Task: estimate the r2SCAN meta-GGA result for Cs2PoF6 (space group P-3m1, no. 164).
Answer: net magnetic moment 0.00 μB/atom